DFT results

r²SCAN gives Na on Al's site in Ga7AlAs8 (space group F-43m) (an ordered alloy) a Bader charge of the Na atom (defect charge 0) of 0.79 e, a Bader charge of the Na atom (defect charge -1) of 0.79 e and a Bader charge of the Na atom (defect charge -2) of 0.78 e.